DFT results

With DFT-r2SCAN, we obtain for Bi-doped 4H-SiC (P6₃mc, 1.3×10²¹ cm⁻³, 2.78% of C sites substituted) (periodic array of neutral dopants, site beside 4 Si (hexagonal), at the undoped r2SCAN lattice, site symmetry 3m) (remark: not checked against measurements; another form is close in energy, and other methods may prefer it) a mean Bi nearest-neighbour bond length of 2.340 angstrom, a length of the shortest bond to bismuth of 2.337 angstrom, a largest first-shell Bi–neighbor separation of 2.349 angstrom, a distance of Bi from the ideal lattice position of 0.01 angstrom, a net magnetisation per impurity atom of 0.42 μ_B and a mean bond distance between the atom to be replaced and its first neighbours in the perfect host crystal of 1.886 angstrom.
With DFT-r2SCAN, we obtain for crystalline germanium (Fd-3m) with 8.1×10²⁰ cm⁻³ of bismuth impurities occupying 1.85% of the lattice sites (periodic array of neutral dopants, at the undoped r2SCAN lattice, site symmetry -43m) (remark: not checked against measurements) a mean Bi nearest-neighbour bond length of 2.681 angstrom, a distance of Bi from the ideal lattice position of 0.00 angstrom and a mean bond distance between the atom to be replaced and its first neighbours in the perfect host crystal of 2.458 angstrom.
Calculations on crystalline germanium (Fd-3m) with 2.0×10²⁰ cm⁻³ of bismuth impurities occupying 0.463% of the lattice sites (periodic array of neutral dopants, at the undoped r2SCAN lattice, site symmetry -43m) with DFT-r2SCAN (remark: not checked against measurements) yield a mean Bi nearest-neighbour bond length of 2.699 angstrom, a distance of Bi from the ideal lattice position of 0.00 angstrom and a mean bond distance between the atom to be replaced and its first neighbours in the perfect host crystal of 2.458 angstrom.
Calculations on crystalline silicon (Fd-3m) with 7.7×10²⁰ cm⁻³ of bismuth impurities occupying 1.56% of the lattice sites (periodic array of neutral dopants, at the undoped r2SCAN lattice, site symmetry -43m) with DFT-r2SCAN (remark: not checked against measurements) yield a mean Bi nearest-neighbour bond length of 2.621 angstrom, a distance of Bi from the ideal lattice position of 0.00 angstrom and a mean bond distance between the atom to be replaced and its first neighbours in the perfect host crystal of 2.357 angstrom.